First-principles data

We ran optB88-vdW//r2SCAN+rVV10 on the reaction N-H* + Ti(NMe2)4 → N-Ti(NMe2)3* + HNMe2 (Ti(NMe2)4 = tetrakis(dimethylamido)titanium) on NH2/NH-terminated amorphous Si3N4 (4.3 NH2/nm², 4.3 NH/nm²) (cell footprint 1.16 nm²) (remark: not checked against measurements; its edge-sharing tetrahedra may be unusually reactive; one patch of a glass that a learned potential made; the slab has a lower form) and found that its ΔE_r for forming the adsorbed products from the non-interacting reactants is -1.04 eV, its ΔE_rxn (separated reactants → separated products) is -0.76 eV and its product desorption energy is 0.28 eV.